{"formula": "the gas-phase protolysis ZrH2F2 + H2 → ZrH3F + HF", "xc": "r²SCAN-D4//ωB97X-D3(BJ)", "remark": "the same calculation in ωB97M-V missed its lab check on transition metals' reaction enthalpies", "ΔH_rxn at 298 K [kJ mol⁻¹]": 242.8}
{"formula": "gas-phase ligand-exchange reaction V(N(CH3)2)4 + Si2H6 → VH(N(CH3)2)3 + CH3N(CH3)SiH2SiH3", "xc": "ωB97M-V//ωB97X-D3(BJ)", "remark": "not checked against measurements", "ΔH_rxn at 298 K [kJ mol⁻¹]": 52.5, "Gibbs free energy change for the reaction at 100 °C and 1 bar [kJ mol⁻¹]": 36.3, "Gibbs free energy change for the reaction at 200 °C and 1 bar [kJ mol⁻¹]": 31.9, "Gibbs free energy change for the reaction at 300 °C and 1 bar [kJ mol⁻¹]": 27.6, "Gibbs free energy change for the reaction at 400 °C and 1 bar [kJ mol⁻¹]": 23.3}
{"formula": "the gas-phase ligand exchange GaH2(C2H5) + BH3 → GaH3 + BH2CH2CH3", "xc": "CCSD(T)//ωB97X-D3(BJ)", "remark": "not checked against measurements", "ΔH_rxn at 298 K [kJ mol⁻¹]": -21.3}
{"formula": "gas-phase ligand exchange ScCp2Cl + Si2H6 → ScHCp2 + SiH3SiH2Cl", "xc": "PBE0-D3(BJ)//ωB97X-D3(BJ)", "remark": "not checked against measurements", "ΔH_rxn at 298 K [kJ mol⁻¹]": 131.3}
{"formula": "gas-phase proton-transfer reaction Ni(CH3O)Cl + CH3OH → Ni(CH3O)2 + HCl", "xc": "r²SCAN-D4//ωB97X-D3(BJ)", "remark": "the same calculation in ωB97M-V missed its lab check on transition metals' reaction enthalpies", "ΔH_rxn at 298 K [kJ mol⁻¹]": 66.4}
{"formula": "gas-phase insertion reaction of SiF2 with HfF4 giving Hf(SiF3)F3", "xc": "PBE0-D3(BJ)//ωB97X-D3(BJ)", "remark": "the same calculation in ωB97M-V missed its lab check on transition metals' reaction enthalpies; a species has a lower isomer", "ΔH_rxn at 298 K [kJ mol⁻¹]": -68.8}
{"formula": "the gas-phase ligand exchange ScCp2Cl + AlH3 → ScHCpCl + AlH2Cp", "xc": "PW6B95-D3(BJ)//ωB97X-D3(BJ)", "remark": "not checked against measurements", "ΔH_rxn at 298 K [kJ mol⁻¹]": 131.9}
{"formula": "gas-phase proton-transfer reaction SiI2(CH3)2 + HI → SiI3CH3 + CH4", "xc": "PW6B95-D3(BJ)//ωB97X-D3(BJ)", "ΔH_rxn at 298 K [kJ mol⁻¹]": -74.7}
{"formula": "the gas-phase addition MoO2(acac)2 + BCl3 → MoO(BCl2O)(acac)2Cl", "case": "acac: acetylacetonate", "xc": "ωB97M-V//ωB97X-D3(BJ)", "remark": "not checked against measurements", "ΔH_rxn at 298 K [kJ mol⁻¹]": -26.6, "Gibbs free energy change for the reaction at 100 °C and 1 bar [kJ mol⁻¹]": 43.6, "Gibbs free energy change for the reaction at 200 °C and 1 bar [kJ mol⁻¹]": 63.3, "Gibbs free energy change for the reaction at 300 °C and 1 bar [kJ mol⁻¹]": 83.0, "Gibbs free energy change for the reaction at 400 °C and 1 bar [kJ mol⁻¹]": 102.7}
{"formula": "ligand-exchange pathway from TaHBr4 + AlH3 to TaH2Br3 + AlH2Br in the gas phase", "xc": "CCSD(T)//ωB97X-D3(BJ)", "remark": "not checked against measurements", "ΔH_rxn at 298 K [kJ mol⁻¹]": -18.1}
{"formula": "gas-phase reaction of IrH(PF3)3 with SiH2Cl2 giving the oxidative-addition product IrH2(SiHCl2)(PF3)3", "xc": "PBE0-D3(BJ)//ωB97X-D3(BJ)", "remark": "the same calculation in ωB97M-V missed its lab check on transition metals' reaction enthalpies", "ΔH_rxn at 298 K [kJ mol⁻¹]": -175.0}
{"formula": "the gas-phase ligand exchange NbHCl4 + SiH4 → NbH2Cl3 + SiH3Cl", "xc": "ωB97M-V//ωB97X-D3(BJ)", "remark": "not checked against measurements", "ΔH_rxn at 298 K [kJ mol⁻¹]": 35.9, "Gibbs free energy change for the reaction at 100 °C and 1 bar [kJ mol⁻¹]": 24.8, "Gibbs free energy change for the reaction at 200 °C and 1 bar [kJ mol⁻¹]": 21.9, "Gibbs free energy change for the reaction at 300 °C and 1 bar [kJ mol⁻¹]": 19.0, "Gibbs free energy change for the reaction at 400 °C and 1 bar [kJ mol⁻¹]": 16.1}
{"formula": "ligand-exchange pathway from RuF5 + AlI3 to RuF4I + AlFI2 in the gas phase", "xc": "CCSD(T)//ωB97X-D3(BJ)", "remark": "not checked against measurements", "ΔH_rxn at 298 K [kJ mol⁻¹]": -168.8}
{"formula": "ligand-exchange pathway from MoO2F2 + SiH(CH3)3 to MoH(O)2F + SiF(CH3)3 in the gas phase", "xc": "CCSD(T)//ωB97X-D3(BJ)", "remark": "not checked against measurements", "ΔH_rxn at 298 K [kJ mol⁻¹]": -35.0}
{"formula": "gas-phase reaction Ru(C2H5)(C5H5)(CO)2 + CH3CH2OH → Ru(CH3CH2O)(C2H5)(CO)2 + C5H6", "xc": "ωB97M-V//ωB97X-D3(BJ)", "remark": "this method missed its lab check on transition metals' reaction enthalpies", "ΔH_rxn at 298 K [kJ mol⁻¹]": 178.2, "Gibbs free energy change for the reaction at 100 °C and 1 bar [kJ mol⁻¹]": 171.9, "Gibbs free energy change for the reaction at 200 °C and 1 bar [kJ mol⁻¹]": 170.7, "Gibbs free energy change for the reaction at 300 °C and 1 bar [kJ mol⁻¹]": 169.6, "Gibbs free energy change for the reaction at 400 °C and 1 bar [kJ mol⁻¹]": 168.6}
{"formula": "the gas-phase protolysis Al(CH3)2I + HI → Al(CH3)I2 + CH4", "xc": "PBE0-D3(BJ)//ωB97X-D3(BJ)", "ΔH_rxn at 298 K [kJ mol⁻¹]": -147.1}
{"formula": "gas-phase reaction cyclo[CH2CH2CHCHCHCHCHCH] → cyclo[CH2CHCHCHCHCHCHCH] + H", "xc": "RPBE//PBE0-D3(BJ)", "enthalpy of reaction at 298 K [kJ mol⁻¹]": 206.5}
{"formula": "gas-phase reaction between Si(CH3)4 and NH2 yielding Si(CH2)(CH3)3 and NH3 by abstraction", "xc": "r²SCAN-D4//ωB97X-D3(BJ)", "ΔH_rxn at 298 K [kJ mol⁻¹]": -24.3}
{"formula": "the gas-phase protolysis Al(CH3)2Cl + HBr → Al(CH3)BrCl + CH4", "xc": "PBE0-D3(BJ)//ωB97X-D3(BJ)", "ΔH_rxn at 298 K [kJ mol⁻¹]": -155.3}
{"formula": "gas-phase abstraction Rh(EtCp)(CO)2 + F → Rh(cyclo[C(CHCH3)CHCHCHCH])(CO)2 + HF", "xc": "r²SCAN-D4//ωB97X-D3(BJ)", "remark": "the same calculation in ωB97M-V missed its lab check on transition metals' reaction enthalpies", "ΔH_rxn at 298 K [kJ mol⁻¹]": -213.6}
{"formula": "ligand-exchange pathway from HfHI3 + AlH3 to HfH2I2 + AlH2I in the gas phase", "xc": "ωB97M-V//ωB97X-D3(BJ)", "remark": "not checked against measurements", "ΔH_rxn at 298 K [kJ mol⁻¹]": 43.0, "Gibbs free energy change for the reaction at 100 °C and 1 bar [kJ mol⁻¹]": 32.4, "Gibbs free energy change for the reaction at 200 °C and 1 bar [kJ mol⁻¹]": 28.7, "Gibbs free energy change for the reaction at 300 °C and 1 bar [kJ mol⁻¹]": 24.8, "Gibbs free energy change for the reaction at 400 °C and 1 bar [kJ mol⁻¹]": 20.8}
{"formula": "the gas-phase ligand exchange CrO2Cl2 + SiH2Cl2 → CrH(O)2Cl + SiHCl3", "xc": "PW6B95-D3(BJ)//ωB97X-D3(BJ)", "remark": "not checked against measurements; a species has a lower, rearranged form", "ΔH_rxn at 298 K [kJ mol⁻¹]": -4.2}
{"formula": "gas-phase reaction of CoCl2 with H2O giving the oxidative-addition product CoH(OH)Cl2", "xc": "ωB97M-V//ωB97X-D3(BJ)", "remark": "this method missed its lab check on transition metals' reaction enthalpies; a species has a lower, rearranged form", "ΔH_rxn at 298 K [kJ mol⁻¹]": 261.3, "Gibbs free energy change for the reaction at 100 °C and 1 bar [kJ mol⁻¹]": 307.4, "Gibbs free energy change for the reaction at 200 °C and 1 bar [kJ mol⁻¹]": 319.4, "Gibbs free energy change for the reaction at 300 °C and 1 bar [kJ mol⁻¹]": 331.2, "Gibbs free energy change for the reaction at 400 °C and 1 bar [kJ mol⁻¹]": 342.8}
{"formula": "gas-phase reaction of IrCl(CO)2 with CH3CH2I giving the oxidative-addition product Ir(C2H5)ClI(CO)2", "xc": "ωB97M-V//ωB97X-D3(BJ)", "remark": "this method missed its lab check on transition metals' reaction enthalpies", "ΔH_rxn at 298 K [kJ mol⁻¹]": -119.5, "Gibbs free energy change for the reaction at 100 °C and 1 bar [kJ mol⁻¹]": -53.1, "Gibbs free energy change for the reaction at 200 °C and 1 bar [kJ mol⁻¹]": -34.8, "Gibbs free energy change for the reaction at 300 °C and 1 bar [kJ mol⁻¹]": -16.6, "Gibbs free energy change for the reaction at 400 °C and 1 bar [kJ mol⁻¹]": 1.5}
{"formula": "gas-phase proton-transfer reaction BBr2OH + H2O → BBr(OH)2 + HBr", "xc": "r²SCAN-D4//ωB97X-D3(BJ)", "ΔH_rxn at 298 K [kJ mol⁻¹]": -64.6}
{"formula": "gas-phase reaction of (η5-C5H5)In with HCl to form InCl and C5H6", "xc": "PW6B95-D3(BJ)//ωB97X-D3(BJ)", "ΔH_rxn at 298 K [kJ mol⁻¹]": -23.5}
{"formula": "gas-phase proton-transfer reaction ScBr3 + H2O2 → Sc(OOH)Br2 + HBr", "xc": "ωB97M-V//ωB97X-D3(BJ)", "remark": "this method missed its lab check on transition metals' reaction enthalpies", "ΔH_rxn at 298 K [kJ mol⁻¹]": -19.8, "Gibbs free energy change for the reaction at 100 °C and 1 bar [kJ mol⁻¹]": -17.4, "Gibbs free energy change for the reaction at 200 °C and 1 bar [kJ mol⁻¹]": -17.0, "Gibbs free energy change for the reaction at 300 °C and 1 bar [kJ mol⁻¹]": -16.8, "Gibbs free energy change for the reaction at 400 °C and 1 bar [kJ mol⁻¹]": -16.7}
{"formula": "the gas-phase protolysis SiHF2N(CH3)2 + HF → SiF3N(CH3)2 + H2", "xc": "PW6B95-D3(BJ)//ωB97X-D3(BJ)", "ΔH_rxn at 298 K [kJ mol⁻¹]": -142.4}
{"formula": "gas-phase reaction of (η5-C5H5)In with HBr to form InBr and C5H6", "xc": "r²SCAN-D4//ωB97X-D3(BJ)", "ΔH_rxn at 298 K [kJ mol⁻¹]": -39.1}
{"formula": "the gas-phase protolysis NbHCl4 + H2 → NbH2Cl3 + HCl", "xc": "r²SCAN-D4//ωB97X-D3(BJ)", "remark": "the same calculation in ωB97M-V missed its lab check on transition metals' reaction enthalpies", "ΔH_rxn at 298 K [kJ mol⁻¹]": 136.0}
{"formula": "gas-phase reaction Mo((CH3)3CN)2(N(CH3)2)2 + SiH3OH → Mo((CH3)3CN)2(N(CH3)2)(OSiH3) + HN(CH3)2", "case": "second reactant: a molecular model of a lone silanol, in its smallest model; surface modeled: silica", "xc": "r²SCAN-D4//ωB97X-D3(BJ)", "remark": "not checked against measurements", "ΔH_rxn at 298 K [kJ mol⁻¹]": -45.4}
{"formula": "gas-phase proton-transfer reaction SiBr4 + CH3CH2OH → SiBr3OCH2CH3 + HBr", "xc": "PBE0-D3(BJ)//ωB97X-D3(BJ)", "ΔH_rxn at 298 K [kJ mol⁻¹]": -29.6}